Formula & Theory & Remark & Diffusion barrier of the Si_RuV_Ru pair along [1$\bar{2}$10] [eV] & Diffusion barrier of the Si_RuV_Ru pair along [30$\bar{3}$$\bar{2}$] [eV] & Energy barrier for Si interstitial or interstitialcy migration along [1$\bar{2}$10] [eV] & Energy barrier for Si interstitial or interstitialcy migration along [30$\bar{3}$$\bar{2}$] [eV] \\
\hline
Si diffusion along the (10$\bar{1}$3)[1$\bar{2}$10] symmetric tilt grain boundary in hcp Ru & RPBE & the same calculation in r2SCAN missed its lab check & 1.20 & 2.49 & 2.62 & 3.63 \\